r2SCAN meta-GGA predicts that magnesium replacing zinc (Mg<sub>Zn</sub>) in Ti<sub>2</sub>TaZn<sub>6</sub> [P6/mmm, hexagonal] (substituted fraction x = 1/18) has an energy of substitution of 0.98 eV. DFT-LDA predicts that zinc replacing indium (Zn<sub>In</sub>) in InGa<sub>2</sub>AlP<sub>4</sub> [Pm, monoclinic] (substituted fraction x = 1/4) (remark: doubtful: it includes the strain energy of another functional's geometry) has an energy of substitution of 0.43 eV. r2SCAN meta-GGA gives cerium replacing zirconium (Ce<sub>Zr</sub>) in rock-salt ZrC [Fm-3m, cubic] (substituted fraction x = 1/16) a density of states within about 0.4 eV of the Fermi energy of 0.162 states/eV per atom. GGA-PBEsol predicts that Bi<sub>2</sub>Si<sub>2</sub>O<sub>7</sub> (110) [C2/m, monoclinic] (film thickness 5.6 Å) has an E<sub>vac</sub> − E<sub>CBM</sub> of 3.65 eV. GGA-PBEsol gives Ba<sub>4</sub>SO<sub>3</sub> [Cmce, orthorhombic] a volume per atom of 23.0 A^3/atom. r2SCAN meta-GGA predicts that neutral nickel on the palladium site (Ni<sub>Pd</sub>) (next to 2 Ag, 2 Ni and 8 Pd) in Pd<sub>6</sub>NiAg [P4/mmm, tetragonal] (32-atom simulation cell) has a density of states within about 0.4 eV of the Fermi energy of 1.031 states/eV per atom, a DOS spin polarization near E<sub>F</sub> of -44.35 %, a cell spin magnetic moment of 11.09 Bohr magnetons and a maximum local spin moment of 1.052 Bohr magnetons. GGA-PBEsol predicts that tin replacing silicon (Sn<sub>Si</sub>) (site 1 of 3) in breyite (CaSiO<sub>3</sub>) [P-1, triclinic] (substituted fraction x = 1/6) has an energy of substitution of 5.14 eV. r²SCAN+rVV10 predicts that the (010) surface of Ca2HfPbO6 [P21/c] (11.6 Å film) (remark: doubtful: it includes the strain energy of another functional's geometry) has a surface energy σ of 1.49 J/m2. r2SCAN meta-GGA gives YbNiAl (10-10) [P-62m, hexagonal] (film thickness 22.8 Å) an electron work function of 2.88 eV. MACE-MPA-0 (machine-learned potential) predicts that Ti<sub>4</sub>Mo [P2<sub>1</sub>/m, monoclinic] (remark: without LO-TO splitting) has a highest optical phonon frequency at Γ of 238 cm-1. r2SCAN meta-GGA predicts that osmium replacing iron (Os<sub>Fe</sub>) (site 1 of 2) in CaTi2O4-type Fe<sub>3</sub>O<sub>4</sub> (substituted fraction x = 1/18) (remark: not the ground state; doubtful) has a DOS spin polarization near E<sub>F</sub> of -92.98 %, a cell spin magnetic moment of 76 Bohr magnetons and a maximum local spin moment of 3.921 Bohr magnetons. r²SCAN+SOC predicts that the (100) surface of Ti2NbB4 [Immm] (7.6 Å film) (remark: doubtful: it includes the strain energy of another functional's geometry) has a surface energy σ of 3.48 J/m2. r2SCAN meta-GGA predicts that Co<sub>11</sub>Pd<sub>3</sub> [P3m1, trigonal] (remark: doubtful: it includes the strain energy of another functional's geometry) has a formation energy from the elements of 0.06 eV/atom. HSE06 hybrid DFT predicts that Zr<sub>4</sub>AlC<sub>2</sub>Sb (11-20) [P-6m2, hexagonal] (film thickness 6.7 Å) (remark: doubtful: it includes the strain energy of another functional's geometry) has a surface energy σ of 1.89 J/m2. HSE06 hybrid DFT predicts that neutral zinc on the cadmium site (Zn<sub>Cd</sub>) (site 2 of 4) in MgCd<sub>4</sub>Zn<sub>3</sub>O<sub>8</sub> [P3m1, trigonal] (48-atom simulation cell) has a theoretical max. energy gap near E<sub>F</sub> of 1.267 eV and a theoretical energy gap between occupied and unoccupied states of 1.267 eV. GGA-PBEsol predicts that a (110) surface slab of Rb<sub>2</sub>TeO<sub>2</sub>F<sub>4</sub> (t<sub>film</sub> ≈ 10 Å, surface ∥ parent {10-10}_hex) has a lattice parameter along the a axis of 4.918 Å, a b-axis lattice constant of 6.027 Å, an average nearest-neighbor distance of 2.115 Å and a thickness excluding van der Waals radii of 8.442 Å. r2SCAN meta-GGA predicts that the (110) surface of VW2Cr3 [P4/mmm] (4.2 Å film) has an electron work function of 4.71 eV. mBEEF gives Rb<sub>2</sub>Si<sub>2</sub>Se<sub>5</sub> [C2/c, monoclinic] a theoretical max. energy gap near E<sub>F</sub> of 3.278 eV and a theoretical energy gap between occupied and unoccupied states of 3.278 eV. BEEF-vdW gives RuIr<sub>2</sub>Co<sub>2</sub> (10-11) [R-3m, rhombohedral] (film thickness 9.1 Å) a magnetic moment per atom of 0.74 Bohr magnetons per atom. r²SCAN+D3(BJ) gives a neutral bismuth monovacancy (V<sub>Bi</sub>) (site 2 of 2) in Cs<sub>3</sub>RbAg<sub>2</sub>Bi<sub>2</sub> [Pm, monoclinic] (32-atom simulation cell) a theoretical max. energy gap near E<sub>F</sub> of 0.630 eV and a theoretical energy gap between occupied and unoccupied states of 0.155 eV. WC gives a neutral Rh vacancy in Hf2Rh [Fd-3m] (24-atom cell) a density of states within about 0.4 eV of the Fermi energy of 0.977 states/eV per atom. AM05 gives MgPt<sub>5</sub>P [P4/mmm, tetragonal] a density of states within about 0.4 eV of the Fermi energy of 0.420 states/eV per atom. r²SCAN+rVV10+SOC predicts that HfTi<sub>2</sub>Te<sub>3</sub> [P-62c, hexagonal] has a TiTe–HfTe mixing energy (P-6m2 endmembers as reference) of 13.71 meV atom⁻¹. HSE06 hybrid DFT predicts that LiFeAl<sub>2</sub>O<sub>6</sub> (010) [C2/m, monoclinic] (film thickness 4.2 Å) (remark: not the ground state) has a theoretical energy gap of 2.37 eV. HSE06 hybrid DFT gives a neutral palladium monovacancy (V<sub>Pd</sub>) (next to 4 Al and 8 Pd) in MoPd<sub>6</sub>Al [P4/mmm, tetragonal] (32-atom simulation cell) a density of states within about 0.4 eV of the Fermi energy of 0.324 states/eV per atom, a DOS spin polarization near E<sub>F</sub> of 49.47 %, a cell spin magnetic moment of 6.616 Bohr magnetons and a maximum local spin moment of 1.511 Bohr magnetons. PET-MAD-S 1.6 (machine-learned potential) gives nitrogen replacing carbon (N<sub>C</sub>) in LuB<sub>2</sub>C [Pbam, orthorhombic] (substituted fraction x = 1/8) an energy of substitution of -0.65 eV. r2SCAN meta-GGA gives CaY<sub>5</sub>Ru<sub>4</sub> (110) [P4/mmm, tetragonal] (film thickness 9.6 Å) an average nearest-neighbor distance of 2.883 Å, a geometric slab thickness excluding atomic radii of 8.347 Å and a minimum nearest-neighbour distance of 2.726 Å. r2SCAN meta-GGA predicts that neutral interstitial palladium (Pd<sub>i</sub>) in PdTe [R3m, rhombohedral] (30-atom simulation cell) has a maximum host-atom displacement of 0.543 Å. GGA-PBEsol predicts that TaSnSe<sub>2</sub> (11-20) [P6<sub>3</sub>/mmc, hexagonal] (film thickness 5.1 Å) has a surface energy σ of 0.98 J/m2. r²SCAN+D3(BJ)-ATM gives KClF<sub>2</sub> [R-3m, rhombohedral] an electron effective mass m* of 1.35 mₑ. HSE06 hybrid DFT gives the (001) surface of SrTeO4 [C2/c] (6.2 Å film) a theoretical smallest direct gap of 2.860 eV. HSE06 hybrid DFT gives Bi substituting for Se in Ag2CdSnSe4 [I-42m] (1 in 20) (remark: doubtful: the cell isn't fully relaxed) an energy of substitution of 1.78 eV.